[mBEEF] AgGa4Al3 (space group C2/m): density of states within about 0.2 eV of the Fermi level = 0.382 states/eV per atom
[SevenNet-0 (machine-learned potential)] RuPt5 (space group Amm2): volume = 15.4 Å³/atom
[HSE06] TiMo3S2Se6 (space group P3m1), neutral vacancy on the S sublattice (VS) (site 2 of 2), 48-atom cell, μi = μi(pure element) (remark: doubtful: it includes the strain energy of another functional's geometry): formation energy = 3.47 eV
[r2SCAN+D3(BJ)] YHI2 (space group R3m) (remark: doubtful): mean electron effective mass = 0.84 m_e
[r2SCAN] Ag2SiS3 (space group P21/c), Sb on the S site (SbS) (site 3 of 3), on 1 of 12 sublattice sites: net spin moment of the cell = 1 μB, largest spin moment on one atom = 0.194 μB
[r2SCAN+SOC] Ca2TaPt3Ge4 (space group C222), Al on the Ge site (AlGe) (site 3 of 3), on 1 of 12 sublattice sites: density of states within about 0.4 eV of the Fermi level = 0.412 states/eV per atom
[HSE06] BeCd3Se4 (space group P-43m): bulk modulus = 56 GPa
[r2SCAN+D3(BJ)-ATM] YAlO3 (space group Pmc21), (010) surface, 11.3 Å film: calculated band gap = 4.37 eV
[r2SCAN+rVV10] Cu2Ti3CrS8 (space group R-3m), Sb on the S site (SbS) (next to 1 Cu and 3 Ti), on 1 of 16 sublattice sites (remark: not the ground state; doubtful): spin polarisation near the Fermi level = 3.05 %, net spin moment of the cell = 5.856 μB
[r2SCAN] Sn2Te5 (space group C2/m), (100)-oriented surface, t_film = 5.8 Å: electron affinity = 3.63 eV
[PBEsol] ScCoCuIn (space group F-43m), neutral In antisite on the Cu site (InCu), 32-atom cell, μi = μi(pure element): formation energy = 0.85 eV
[PBEsol] VCoPtPd (space group I-4m2), (100) surface, 3.7 Å film (remark: doubtful): net magnetic moment = 0.01 μB/atom
[LDA] TiCo2Sn (space group P4/mmm), (110)-oriented surface, t_film = 8.7 Å: density of states within about 0.2 eV of the Fermi level = 0.872 states/eV per atom
[r2SCAN] hexagonal Ti5Si3, Nb on the Ti site (NbTi) (8-fold site), on 1 of 20 sublattice sites: lattice constant a = 7.460 Å, lattice constant c = 5.124 Å, mean distance from the doped site to its 8 nearest neighbours = 2.633 Å, change in volume per atom = 0.502 %
[r2SCAN+D3(BJ)-ATM] Mg5ZnGe3O12 (space group P1): mean electronic relative permittivity = 2.748, long-wavelength refractive index (mean over directions) = 1.658
[r2SCAN] Zr3Fe2Rh (space group P4/mmm), (110) surface, 9.0 Å film: net magnetic moment = 0.33 μB/atom
[r2SCAN] AgCu2MnSe4 (space group I-42m), S on the Se site (SSe), 6.25% S substitution: density of states within about 0.4 eV of the Fermi level = 0.538 states/eV per atom, spin polarisation near the Fermi level = 42.60 %, net spin moment of the cell = 8.155 μB, largest spin moment on one atom = 3.306 μB
[HSE06] Na2MnSnBr6 (space group R3), neutral Na antisite on the Sn site (NaSn), 40-atom cell, μi = μi(pure element) (remark: doubtful: it includes the strain energy of another functional's geometry): formation energy = -0.91 eV
[HSE06] TlTe (space group C2/c) (remark: doubtful): density of states within about 0.4 eV of the Fermi level = 0.226 states/eV per atom
[r2SCAN] Nb2RhCo (space group P4/mmm), (110)-oriented surface, t_film = 4.0 Å: mean distance to the nearest neighbour = 2.499 Å, distance between the film's outermost nuclei = 2.012 Å, shortest distance between two atoms = 2.460 Å
[PET-MAD-S 1.6 (machine-learned potential)] ScZrRuIn (space group P4mm), (110) surface, 9.1 Å film: surface energy = 1.45 J/m2
[PBEsol] RbTl2ClBr2 (space group Cm): formation energy = -1.24 eV/atom
[PET-OMAD-S (machine-learned potential)] Ca3AuSn3Ge2 (space group P-62m), (10-10) surface, 13.0 Å film: surface energy = 0.58 J/m2
[HISS] CoNbGe2 (space group P4/nmm): density of states within about 0.4 eV of the Fermi level = 0.323 states/eV per atom